First-principles data

Within LDA, platinum substituting for copper (Pt$_{\mathrm{Cu}}$) in MgTiCu$_{4}$In$_{2}$ (space group P4/mmm) (1/16 substitution) (remark: doubtful: it includes the strain energy of another functional's geometry) is found to have an energy of substitution of -1.33 eV.
Within SevenNet-l3i5 (machine-learned potential), Ni substituting for Cu (12-fold site) in Hf3Cu4Si2 (space group P-62m) (1 in 12) is found to have an energy of substitution of -0.46 eV.
Within PET-OMat-S+D3(BJ) (machine-learned potential), Hg substituting for Ag (site 2 of 2) in NaScAg2Cl6 (space group R3) (1 in 8) is found to have an energy of substitution of 0.71 eV.
Bismuth substituting for tellurium (Bi$_{\mathrm{Te}}$) (site 2 of 3) in Hf$_{2}$NbS$_{3}$Te$_{3}$ (space group P3m1) (1/12 substitution) was studied in rVV10 (remark: doubtful), where its energy of substitution equals 1.21 eV.